Computed values

1. tetragonal AuCu2SiS4(100) slab (I-42m), 5.4 Å film: HSE calculated band gap 0.00 eV